Calculated properties

Ag$_3$LiS$_2$ in Ibam, no. 72, -0.75% uniaxial strain along [100] by CHGNet 0.3.0 (machine-learned potential) → volume 21.7 Å³ per atom
8H-silicon carbide, +1.6% biaxial strain in the (0001) plane by Tersoff (force field) → strain energy per atom 9.003 meV/atom, mean in-plane normal stress in the tension-positive convention 8.935 GPa
tetralithium orthosilicate (Li$_4$SiO$_4$) in Cmcm, no. 63, on the lattice of Li4GeO4 by vdW-DF-cx → effective mass of electrons 0.58 mₑ
MgSnO$_2$ in P2$_1$/m, no. 11 by mBJ → calculated band gap 2.51 eV